Calculated properties

We ran LDA on a slab model of the (001) surface of gadolinium antimonide (about 9 Å thick, with La for the outermost Gd) and found that its mean distance to the nearest neighbour is 3.060 Å, its height between the outermost atoms is 6.254 Å and its distance from a replaced site to the nearest atom of the rest of the film is 3.060 Å.
We ran SevenNet-0 (machine-learned potential) on Ga$_4$AlP$_4$N [Cm, No. 8] and found that its formation energy is -0.36 eV per atom.